Relaxed structures from a DFT study of CHCHCCH(O)CH2CH2CCH adsorbed on Rh(100)

They can include metastable forms and reference structures, such as a clean host or a free molecule. Learned potentials proposed many of the starting structures, and made any amorphous part.

A slab (C8H8ORh80), relaxed in rev-vdW-DF2 with the first 48 atoms held:
97
Lattice="10.7803 0 0 0 10.7803 0 0 0 25" pbc="T T F"
Rh 0 0 6
Rh 2.695 0 6
Rh 5.39 0 6
Rh 8.085 0 6
Rh 0 2.695 6
Rh 2.695 2.695 6
Rh 5.39 2.695 6
Rh 8.085 2.695 6
Rh 0 5.39 6
Rh 2.695 5.39 6
Rh 5.39 5.39 6
Rh 8.085 5.39 6
Rh 0 8.085 6
Rh 2.695 8.085 6
Rh 5.39 8.085 6
Rh 8.085 8.085 6
Rh 1.347 1.347 7.906
Rh 4.043 1.347 7.906
Rh 6.738 1.347 7.906
Rh 9.433 1.347 7.906
Rh 1.347 4.043 7.906
Rh 4.043 4.043 7.906
Rh 6.738 4.043 7.906
Rh 9.433 4.043 7.906
Rh 1.347 6.738 7.906
Rh 4.043 6.738 7.906
Rh 6.738 6.738 7.906
Rh 9.433 6.738 7.906
Rh 1.347 9.433 7.906
Rh 4.043 9.433 7.906
Rh 6.738 9.433 7.906
Rh 9.433 9.433 7.906
Rh 0 0 9.811
Rh 2.695 0 9.811
Rh 5.39 0 9.811
Rh 8.085 0 9.811
Rh 0 2.695 9.811
Rh 2.695 2.695 9.811
Rh 5.39 2.695 9.811
Rh 8.085 2.695 9.811
Rh 0 5.39 9.811
Rh 2.695 5.39 9.811
Rh 5.39 5.39 9.811
Rh 8.085 5.39 9.811
Rh 0 8.085 9.811
Rh 2.695 8.085 9.811
Rh 5.39 8.085 9.811
Rh 8.085 8.085 9.811
Rh 6.742 1.345 11.718
Rh 9.424 1.346 11.726
Rh 1.348 1.361 11.732
Rh 4.042 1.357 11.729
Rh 1.341 4.043 11.729
Rh 4.044 4.037 11.722
Rh 6.729 4.043 11.742
Rh 9.415 4.038 11.732
Rh 1.344 6.745 11.714
Rh 4.04 6.749 11.729
Rh 6.746 6.735 11.733
Rh 1.348 9.446 11.729
Rh 4.034 9.434 11.732
Rh 6.742 9.43 11.719
Rh 9.449 9.41 11.742
Rh 9.455 6.722 11.761
Rh 2.703 0.016 13.54
Rh 8.081 0.001 13.548
Rh 10.771 0 13.535
Rh 5.408 8.102 13.544
Rh 5.4 10.775 13.545
Rh 5.355 2.691 13.603
Rh 8.07 2.683 13.552
Rh 10.771 2.685 13.597
Rh 2.741 5.401 13.624
Rh 5.362 5.406 13.646
Rh 8.067 5.388 13.56
Rh 2.741 8.12 13.589
Rh 8.077 8.086 13.556
Rh 10.74 8.092 13.647
Rh 10.733 5.402 13.657
Rh 2.676 2.689 13.799
C 4.169 3.411 15.091
C 1.389 5.523 15.111
C 1.205 2.992 15.201
C 4.025 4.829 15.156
O 1.401 7.949 15.166
C 0.809 4.319 15.611
H 3.6 7.554 15.941
H 1.083 2.199 15.957
H 4.29 2.844 16.033
C 1.599 6.756 15.95
H 0.15 4.397 16.491
C 3.829 5.488 16.513
C 3.046 6.805 16.538
H 0.851 6.787 16.769
H 4.825 5.671 16.956
H 3.336 4.745 17.17
H 3.005 7.189 17.569

A slab (C8H8ORh80), relaxed in rev-vdW-DF2 with the first 48 atoms held:
97
Lattice="10.7803 0 0 0 10.7803 0 0 0 25" pbc="T T F"
Rh 0 0 6
Rh 2.695 0 6
Rh 5.39 0 6
Rh 8.085 0 6
Rh 0 2.695 6
Rh 2.695 2.695 6
Rh 5.39 2.695 6
Rh 8.085 2.695 6
Rh 0 5.39 6
Rh 2.695 5.39 6
Rh 5.39 5.39 6
Rh 8.085 5.39 6
Rh 0 8.085 6
Rh 2.695 8.085 6
Rh 5.39 8.085 6
Rh 8.085 8.085 6
Rh 1.347 1.347 7.906
Rh 4.043 1.347 7.906
Rh 6.738 1.347 7.906
Rh 9.433 1.347 7.906
Rh 1.347 4.043 7.906
Rh 4.043 4.043 7.906
Rh 6.738 4.043 7.906
Rh 9.433 4.043 7.906
Rh 1.347 6.738 7.906
Rh 4.043 6.738 7.906
Rh 6.738 6.738 7.906
Rh 9.433 6.738 7.906
Rh 1.347 9.433 7.906
Rh 4.043 9.433 7.906
Rh 6.738 9.433 7.906
Rh 9.433 9.433 7.906
Rh 0 0 9.811
Rh 2.695 0 9.811
Rh 5.39 0 9.811
Rh 8.085 0 9.811
Rh 0 2.695 9.811
Rh 2.695 2.695 9.811
Rh 5.39 2.695 9.811
Rh 8.085 2.695 9.811
Rh 0 5.39 9.811
Rh 2.695 5.39 9.811
Rh 5.39 5.39 9.811
Rh 8.085 5.39 9.811
Rh 0 8.085 9.811
Rh 2.695 8.085 9.811
Rh 5.39 8.085 9.811
Rh 8.085 8.085 9.811
Rh 1.345 1.36 11.716
Rh 4.036 1.356 11.733
Rh 6.716 1.36 11.724
Rh 9.422 1.362 11.72
Rh 1.346 4.029 11.742
Rh 4.042 4.039 11.731
Rh 6.737 4.041 11.737
Rh 9.438 4.037 11.736
Rh 1.335 6.741 11.743
Rh 4.05 6.733 11.721
Rh 9.438 6.729 11.735
Rh 1.343 9.418 11.718
Rh 4.051 9.429 11.726
Rh 9.43 9.423 11.711
Rh 6.761 6.758 11.751
Rh 6.754 9.439 11.754
Rh 5.365 0 13.547
Rh 8.084 5.398 13.542
Rh 2.714 8.066 13.54
Rh 0.004 0 13.609
Rh 2.654 2.679 13.634
Rh 5.378 2.702 13.558
Rh 8.071 2.719 13.614
Rh 0.011 5.384 13.55
Rh 2.705 5.389 13.552
Rh 5.388 5.39 13.552
Rh 0.061 8.083 13.622
Rh 5.386 8.085 13.558
Rh 2.672 10.767 13.589
Rh 8.02 10.778 13.597
Rh 8.084 8.081 13.661
Rh 0.022 2.7 13.814
C 1.341 0.422 15.107
C 1.445 1.845 15.125
C 9.388 10.762 15.08
C 9.333 2.511 15.205
O 9.564 8.341 15.225
C 8.842 1.212 15.574
H 1.853 9.303 15.915
H 9.229 3.312 15.951
C 9.543 9.568 15.973
H 1.592 2.366 16.09
C 1.35 10.222 16.269
H 8.149 1.151 16.428
H 8.662 9.492 16.645
C 10.769 9.806 16.892
H 1.978 10.629 17.084
H 0.154 8.901 17.498
H 10.44 10.6 17.585

A slab (C8H8ORh80), relaxed in rev-vdW-DF2 with the first 48 atoms held:
97
Lattice="10.7803 0 0 0 10.7803 0 0 0 25" pbc="T T F"
Rh 0 0 6
Rh 2.695 0 6
Rh 5.39 0 6
Rh 8.085 0 6
Rh 0 2.695 6
Rh 2.695 2.695 6
Rh 5.39 2.695 6
Rh 8.085 2.695 6
Rh 0 5.39 6
Rh 2.695 5.39 6
Rh 5.39 5.39 6
Rh 8.085 5.39 6
Rh 0 8.085 6
Rh 2.695 8.085 6
Rh 5.39 8.085 6
Rh 8.085 8.085 6
Rh 1.347 1.347 7.906
Rh 4.043 1.347 7.906
Rh 6.738 1.347 7.906
Rh 9.433 1.347 7.906
Rh 1.347 4.043 7.906
Rh 4.043 4.043 7.906
Rh 6.738 4.043 7.906
Rh 9.433 4.043 7.906
Rh 1.347 6.738 7.906
Rh 4.043 6.738 7.906
Rh 6.738 6.738 7.906
Rh 9.433 6.738 7.906
Rh 1.347 9.433 7.906
Rh 4.043 9.433 7.906
Rh 6.738 9.433 7.906
Rh 9.433 9.433 7.906
Rh 0 0 9.811
Rh 2.695 0 9.811
Rh 5.39 0 9.811
Rh 8.085 0 9.811
Rh 0 2.695 9.811
Rh 2.695 2.695 9.811
Rh 5.39 2.695 9.811
Rh 8.085 2.695 9.811
Rh 0 5.39 9.811
Rh 2.695 5.39 9.811
Rh 5.39 5.39 9.811
Rh 8.085 5.39 9.811
Rh 0 8.085 9.811
Rh 2.695 8.085 9.811
Rh 5.39 8.085 9.811
Rh 8.085 8.085 9.811
Rh 1.362 1.342 11.732
Rh 6.739 1.344 11.727
Rh 9.431 1.349 11.728
Rh 4.039 4.035 11.73
Rh 6.733 4.038 11.725
Rh 1.349 4.054 11.731
Rh 9.411 4.059 11.709
Rh 4.026 6.74 11.739
Rh 6.736 6.732 11.716
Rh 9.43 6.736 11.726
Rh 1.361 9.437 11.726
Rh 4.059 9.426 11.725
Rh 6.751 9.432 11.734
Rh 9.445 9.439 11.734
Rh 4.031 1.335 11.752
Rh 1.335 6.76 11.755
Rh 5.42 0.001 13.54
Rh 8.066 2.686 13.544
Rh 5.391 5.384 13.548
Rh 8.075 5.383 13.548
Rh 10.763 5.387 13.547
Rh 5.398 8.069 13.532
Rh 5.399 2.697 13.555
Rh 10.752 2.725 13.551
Rh 2.698 5.375 13.557
Rh 2.714 8.017 13.601
Rh 0.019 8.067 13.649
Rh 8.087 8.068 13.618
Rh 0.016 0.069 13.7
Rh 2.738 0.053 13.698
Rh 2.694 2.687 13.667
Rh 8.117 10.744 13.663
C 1.993 1.357 15.136
C 0.592 1.57 15.054
O 2.65 9.313 15.173
C 8.454 9.388 15.16
C 0.213 9.47 15.166
C 9.75 8.936 15.619
H 7.639 9.324 15.9
H 0.001 1.692 15.978
C 1.485 9.378 16.002
H 3.603 0.699 16.43
C 2.533 0.945 16.485
H 9.76 8.257 16.489
H 1.433 8.422 16.562
C 1.722 10.518 17.03
H 2.426 1.786 17.195
H 0.742 0.074 17.407
H 2.272 10.097 17.886
